Calculated properties

the reaction Rh(acac)3* → Rh(CH$_3$C(O)CHC(CH$_2$)O)(acac)2* + H* on Rh(211) precovered with 5.6 O per nm² (1.78 nm² cell, acac: acetylacetonate) was studied in optB88-vdW//rev-vdW-DF2 (remark: the same calculation in rev-vdW-DF2 missed its lab check on clean surfaces' barriers; any barrier to entering the layer is left out), where its transition-state level on the energy profile, with the gas-phase reactant as zero equals -1.19 eV.

the reaction Ru(CH2CHCHCH2)(PhEt)* → Ru(PhEt)* + CH2CHCHCH2* on Ru(10-15) precovered with 11.8 H per nm² (1.69 nm² cell, PhEt: ethylbenzene) was studied in optB88-vdW//rev-vdW-DF2 (remark: the same calculation in rev-vdW-DF2 missed its lab check on clean surfaces' barriers), where its transition-state level on the energy profile, with the gas-phase reactant as zero equals -2.41 eV.

Within optB88-vdW//rev-vdW-DF2, SiClI$_3$* → SiClI$_2$* + I* on Si-terminated HfSi(210) (b < c < a) (remark: the same calculation in rev-vdW-DF2 missed its lab check; it probably has a faster way to split) is found to have a transition-state level on the energy profile, with the gas-phase reactant as zero of -3.12 eV.

Within optB88-vdW//rev-vdW-DF2, the surface reaction MoO$_2$I$_2$_ads → MoOI$_2$_ads + O_ads on Mo(110) with 10.7 × 10¹⁴ cm⁻² of preadsorbed O (slab area 1.12 × 10⁻¹⁴ cm² per cell) (remark: the same calculation in rev-vdW-DF2 missed its lab check on clean surfaces' barriers; the layer has a lower arrangement that the search missed; the barrier may be far too high, as the path may not begin at the reactant's lowest pose; the layer rearranges into a higher form than its reference, and a lower one may exist) is found to have a transition-state level on the energy profile, with the gas-phase reactant as zero of -2.73 eV and a difference in gas-referenced transition-state energy between the covered and clean surfaces (covered − clean) of 3.01 eV.

Within rev-vdW-DF2, the reaction Al(CH3)2Cl* → Al(CH3)Cl* + CH3* on Al-terminated γ-TiAl(110) precovered with 7.3 Br per nm² (slab area 1.37 × 10⁻¹⁴ cm² per cell) (remark: this method missed its lab check on clean surfaces' barriers; the layer has a lower arrangement that the search missed; the barrier may be too high, as the path starts above the reactants' lowest state; the surface itself rearranges; may include a further rebuilding of the surface; any barrier to entering the layer is left out) is found to have a transition-state level on the energy profile, with the gas-phase reactant as zero of -0.34 eV.

Within optB88-vdW//rev-vdW-DF2, HCHO* → CH$_2$* + O* on Ir(111) precovered with 2.9 CH$_2$CHCH$_2$/nm² (slab area 1.03 × 10⁻¹⁴ cm² per cell) (remark: the same calculation in rev-vdW-DF2 missed its lab check on clean surfaces' barriers; any barrier to entering the layer is left out) is found to have a transition-state level on the energy profile, with the gas-phase reactant as zero of 0.03 eV.

Within r2SCAN+rVV10//rev-vdW-DF2, the reaction ScCp2Cl* → ScCp2* + Cl* on Al/Sc-terminated Al3Sc(111) precovered with 10.3 H per nm² (slab area 2.03 × 10⁻¹⁴ cm² per cell) (remark: the same calculation in rev-vdW-DF2 missed its lab check on clean surfaces' barriers; any barrier to entering the layer is left out) is found to have a transition-state level on the energy profile, with the gas-phase reactant as zero of -0.46 eV.

the surface reaction Ta(CH$_3$)$_3$Cl$_2$(a) → Ta(CH$_3$)$_2$Cl$_2$(a) + CH$_3$(a) on Si-terminated TaSi$_2$(10$\bar{1}$2) with Cl preadsorbed at 7.9 atoms nm⁻² (slab area 1.53 × 10⁻¹⁴ cm² per cell) was studied in rev-vdW-DF2 (remark: this method missed its lab check on clean surfaces' barriers; the surface itself rearranges; counts from the reactant's rearranged layer; the top may be too high, as its layer is in a higher form than the reactant's; may include a further rebuilding of the surface; DFT didn't follow the whole path), where its transition-state level on the energy profile, with the gas-phase reactant as zero equals 0.49 eV.